Computed values

## Br6Cs2KU (space group Fm-3m)
r²SCAN+U results
average Cs Bader charge: 0.90 e
average K Bader charge: 0.83 e
average U Bader charge: 2.01 e
average Br Bader charge: -0.77 e

## AsBe2H2K (space group Cmcm)
DFT-r2SCAN results
average K Bader charge: 0.82 e
average Be Bader charge: 1.61 e
average As Bader charge: -2.24 e
average H Bader charge: -0.90 e

## Cs2La6N2Te7 (space group C2/m)
r²SCAN+rVV10 results
average Cs Bader charge: 0.80 e
average La Bader charge: 1.77 e
average N Bader charge: -1.68 e
average Te Bader charge: -1.27 e

## Br9Ge2MgRb3 (space group P-3m1)
r²SCAN+rVV10 results
average Rb Bader charge: 0.88 e
average Mg Bader charge: 1.71 e
average Ge Bader charge: 1.03 e
average Br Bader charge: -0.71 e

## MgRh3Si7 (space group R-3c)
DFT-r2SCAN results
average Mg Bader charge: 1.68 e
average Rh Bader charge: -1.38 e
average Si Bader charge: 0.35 e

## HfMgPd6 (space group P4/mmm)
DFT-r2SCAN results
average Mg Bader charge: 1.61 e
average Hf Bader charge: 1.86 e
average Pd Bader charge: -0.58 e

## CaNi5Sc4 (space group P4/mmm)
DFT-r2SCAN results
average Ca Bader charge: 1.24 e
average Sc Bader charge: 1.47 e
average Ni Bader charge: -1.43 e

## Ni2Se3 (space group P-31c)
DFT-r2SCAN results
average Ni Bader charge: 0.52 e
average Se Bader charge: -0.34 e